Calculated properties

Q: What does DFT-PBEsol give for the CaCu2P2 (100) surface (P4/nmm, no. 129) (6.0 Å thick layer)?
A: The electronic DOS in a window of about ±0.2 eV centered on the Fermi energy is 0.477 states/eV per atom.

Task: estimate the OFR2 result for Mg2Ag2BiSb (Imma, no. 74) (remark: doubtful: it includes the strain energy of another functional's geometry).
Answer: ΔE_mix vs. P4/nmm MgAgBi and P4/nmm MgAgSb 5.438 meV/atom

Q: What does MACE-MPA-0 (machine-learned potential) give for a neutral As vacancy (next to 3 Pd and 6 Y) in YPdAs (P31m) (27-atom cell, from the pure elements)?
A: The energy of formation is 3.24 eV.

Q: What does DFT (r2SCAN) give for the ScZrZn2 (110) surface (Fm-3m, no. 225) (11.6 Å thick layer)?
A: The electronic DOS in a window of about ±0.2 eV centered on the Fermi energy is 0.840 states/eV per atom.

Task: estimate the DFT-PBEsol result for the Rh2Pt (100) surface (I4/mmm, no. 139) (8.1 Å thick layer).
Answer: electronic DOS in a window of about ±0.2 eV centered on the Fermi energy 1.826 states/eV per atom

Task: estimate the DFT (r2SCAN) result for a Cu-for-Pt substitution (Cu_Pt) in Ca3Pt6PdB2 (C2/m, no. 12) (on 1 of 18 sublattice sites).
Answer: electronic DOS in a window of about ±0.4 eV centered on the Fermi energy 0.238 states/eV per atom

Task: estimate the DFT (r2SCAN) result for B substituting for C (next to 2 Ti and 4 Zr) in ZrTi2C3 (I4/mmm) (1 in 15).
Answer: a-axis length 3.183 Å, c 13.39 Å, average of the 6 shortest interatomic distances from the doping site 2.298 Å and relative change in volume per atom 0.748 %

Task: estimate the DFT-PBEsol result for MgCd2CuO4 (Cmmm, no. 65).
Answer: aggregate shear-wave velocity V_S 2.652 km s⁻¹ and Debye temperature from elastic constants 390.7 K

Q: What does r2SCAN+D3(BJ) give for TiTaCu (P4/nmm, no. 129)?
A: The electronic DOS in a window of about ±0.2 eV centered on the Fermi energy is 0.895 states/eV per atom.

Task: estimate the HSE03 result for the (0001) surface of RhCo3 (P63/mmc) (8.1 Å film) (remark: doubtful: it includes the strain energy of another functional's geometry).
Answer: surface energy γ 1.10 J/m^2

Task: estimate the DFT (r2SCAN) result for a neutral Rh-on-Ni antisite (Rh_Ni) in Rh2NiGa3 (P4/mmm, no. 123) (cell size N_atoms = 24).
Answer: electronic DOS in a window of about ±0.4 eV centered on the Fermi energy 0.419 states/eV per atom

Q: What does PET-OMAD-S (machine-learned potential) give for La12AgAu2Zn6Al3 (C2, no. 5) (remark: doubtful: this method may have relaxed the cell to another structure than the given one)?
A: The volume per atom is 25.4 Å^3/atom.

Q: What does DFT (r2SCAN) give for a (100) film of Ag4Zn5 (about 8 Å thick ({110} on the underlying cubic axes))?
A: The WF is 4.16 eV.

Q: What does DFT-PBEsol give for the Pb3SnSe4 (010) surface (C2/m, no. 12) (4.3 Å thick layer)?
A: The valence band maximum below the vacuum level is 4.71 eV.

Q: What does r2SCAN+SOC give for Ti substituting for Sc (10-fold site) in Sc3FeSi3 (C2/m) (1 in 18) (remark: doubtful: it includes the strain energy of another functional's geometry)?
A: The energy of substitution is 0.37 eV.

Q: What does DFT (r2SCAN) give for Te substituting for Cu (site 1 of 2) in kesterite Cu2ZnSnSe4 (I-4) (1 in 8)?
A: The energy of substitution is 2.51 eV.